First-principles data

Formula  Case  Method  Remark  Result
fcc Ir Σ7 (321)[1̄11] symmetrical tilt boundary containing Sn  one solute per 0.83 nm² of boundary area  r2SCAN meta-GGA  only its sign was checked against measurements  Rice-Wang change in work of separation per solute atom, solute at its most stable site on either fracture surface (negative if embrittling) -2.45 eV; change in the Griffith work of interfacial separation due to the solute (most stable site on either fracture surface) -0.47 J/m2
Mo Σ5 (001) twist GB (bcc) with Pd  one solute per 0.99 nm² of boundary area  GGA-PBEsol  only its sign in r2SCAN was checked against measurements  Δ(2γ_int) per solute atom in the Rice-Wang model, solute in the as-cleaved position (negative = embrittling) -0.96 eV
boron at the coincidence interface joining Ru(0001) to β-Si₃N₄(0001)  one impurity atom per 1.58 nm², near-coincidence match of 25:3 surface cells, in-plane rotation 30°, misfit accommodated by straining Si₃N₄ 2.6% and 2.6%  RPBE  the same calculation in r2SCAN missed its lab check; an idealized interface, with no sites tried inside the Si3N4; a lower, rearranged form isn't counted; the fracture surfaces are metastable; includes a transfer of charge that parted faces wouldn't have  solute-induced change in the work of separation per solute atom in the Rice-Wang model, solute on the Si₃N₄ side after fracture (negative = embrittling) 0.60 eV
Ni solute at the Σ13 (314̄0)/[0001] symmetrical tilt grain boundary of hcp Ru  one solute per 0.83 nm² of boundary area  r2SCAN meta-GGA  only its sign was checked against measurements; the host has moments that may be an artifact  Δ(2γ_int) per solute atom in the Rice-Wang model, solute in the as-cleaved position (negative = embrittling) -0.08 eV; solute-induced change in work of separation, without solute migration to a more stable surface site -0.02 J/m2
Pd at the fcc Cu Σ13 (431)[1̄11] symmetric tilt boundary  one solute per 0.98 nm² of boundary area  GGA-PBEsol  only its sign in r2SCAN was checked against measurements  Rice-Wang change in work of separation per solute atom, solute at its most stable site on either fracture surface (negative if embrittling) 0.20 eV
B at the Cu(111)/TiN(111) coincidence interface with Ti-terminated TiN  one impurity atom per 0.66 nm², near-coincidence match of 4:3 surface cells, in-plane rotation 30°, misfit accommodated by straining TiN -2.4% and -2.4%  RPBE  the same calculation in r2SCAN missed its lab check; an idealized interface, with no sites tried inside the TiN; the conductor would break within itself first  Rice-Wang strengthening energy per solute atom (positive = strengthening, negative = embrittling), solute remaining on the Cu surface 1.03 eV
Ge at the Cu(111)/Ta₂N(0001) coincidence interface (trigonal Ta₂N, Ta-terminated)  one impurity atom per 0.72 nm², near-coincidence match of 13:9 surface cells, in-plane rotation 13.9°, misfit accommodated by straining Ta₂N -1.2% and -1.2%  GGA-PBEsol  the same calculation in r2SCAN missed its lab check; an idealized interface, with no sites tried inside the Ta2N; the conductor would break within itself first  solute-induced change in the work of separation per solute atom in the Rice-Wang model, solute on the Ta₂N side after fracture (negative = embrittling) -0.63 eV
S substituting for Si at the coincidence interface of C54 TiSi₂(001) with N-terminated TiN(111)  1.38 nm² per solute atom, 7:19 coincidence of surface unit cells, 4.2° in-plane rotation, strain in TiN of -3.1% and -3.6%, a-axis shortest and c-axis longest  GGA-PBEsol  the same calculation in r2SCAN missed its lab check; an idealized interface, with no sites tried inside the TiN; may depend strongly on the coverage; the conductor would break within itself first; the fracture surfaces are metastable  solute-induced change in the work of separation per solute atom in the Rice-Wang model, solute on the TiSi₂ side after fracture (negative = embrittling) -1.77 eV
Cu at the coincidence-site-lattice interface Ir(111)/bcc Ta(110)  one solute atom per 0.77 nm², with Ta strained 0.8% and -1.3% to fit a 6:5 surface-cell match at 19.5° rotation  r2SCAN meta-GGA  this method missed its lab check; an idealized interface, with no sites tried inside the Ta; the conductor would break within itself first  Rice-Wang strengthening energy per solute atom (positive = strengthening, negative = embrittling), solute remaining on the Ta surface -0.24 eV; work of separation with solute minus that without, per area (solute on the Ta side of the fracture) -0.05 J/m2
carbon on Si sites in the tetragonal MoSi₂(110) / N-terminated WC-type TaN(0001) coincidence interface  one impurity atom per 0.71 nm², near-coincidence match of 4:9 surface cells, in-plane rotation 0.1°, misfit accommodated by straining TaN 2.8% and 2.5%  RPBE  the same calculation in r2SCAN missed its lab check; an idealized interface, with no sites tried inside the TaN; the fracture surfaces are metastable  solute-induced change in the work of separation per solute atom in the Rice-Wang model, solute on the MoSi₂ side after fracture (negative = embrittling) -1.72 eV
Cu substituting for Si at the B20 CoSi(001)/Ti-terminated TiN(111) coincidence interface  one impurity atom per 1.15 nm², near-coincidence match of 6:15 surface cells, in-plane rotation 0°, misfit accommodated by straining TiN 1.5% and -2.4%  r2SCAN meta-GGA  this method missed its lab check; an idealized interface, with no sites tried inside the TiN; r2SCAN probably overstates its magnetism; the host has moments that may be an artifact; the interface was relaxed in a higher electronic state; the conductor would break within itself first  solute-induced change in the work of separation per solute atom in the Rice-Wang model, solute on the CoSi side after fracture (negative = embrittling) 0.60 eV; segregation-induced change in W_sep per unit area (solute staying on the CoSi fracture surface) 0.08 J/m2
Cu-for-Al substitution at the Σ7 (321)[1̄11] STGB of CsCl-type RuAl  one solute per 1.00 nm² of boundary area  RPBE  not checked against measurements  Rice-Wang change in work of separation per solute atom, solute at its most stable site on either fracture surface (negative if embrittling) -0.22 eV
Zn at the Ru(0001)/Ti(0001) coincidence interface  one solute atom per 1.01 nm², with Ti strained 2.2% and 2.2% to fit a 16:13 surface-cell match at 13.9° rotation  RPBE  the same calculation in r2SCAN missed its lab check; an idealized interface, with no sites tried inside the Ti; the conductor would break within itself first  Rice-Wang strengthening energy per solute atom (positive = strengthening, negative = embrittling), solute remaining on the Ti surface -0.45 eV
substitutional Ti_Sc at the coincidence boundary between Al₃Sc (111) and N-terminated wz-AlN (0001̄)  one impurity atom per 1.16 nm², near-coincidence match of 4:13 surface cells, in-plane rotation 13.9°, misfit accommodated by straining AlN 3.2% and 3.2%  r2SCAN meta-GGA  this method missed its lab check; an idealized interface, with no sites tried inside the AlN; the conductor would break within itself first; the fracture surfaces are metastable  solute-induced change in the work of separation per solute atom in the Rice-Wang model, solute on the Al₃Sc side after fracture (negative = embrittling) -0.28 eV; segregation-induced change in W_sep per unit area (solute staying on the Al₃Sc fracture surface) -0.04 J/m2
Ta substituting for Si at the Σ5 (310)[001] symmetric tilt grain boundary in fluorite CoSi₂  one solute per 0.89 nm² of boundary area  RPBE  not checked against measurements; the fracture surfaces are metastable; the host has moments that may be an artifact  Rice-Wang change in work of separation per solute atom, solute at its most stable site on either fracture surface (negative if embrittling) -0.37 eV
fluorine at the coincidence-lattice interface of iridium (111) with the (0001) face of β-phase Si₃N₄  one impurity atom per 1.60 nm², near-coincidence match of 25:3 surface cells, in-plane rotation 30°, misfit accommodated by straining Si₃N₄ 3.2% and 3.2%  GGA-PBEsol  the same calculation in r2SCAN missed its lab check; an idealized interface, with no sites tried inside the Si3N4; the fracture surfaces are metastable; includes a transfer of charge that parted faces wouldn't have  solute-induced change in the work of separation per solute atom in the Rice-Wang model, solute on the Si₃N₄ side after fracture (negative = embrittling) -1.87 eV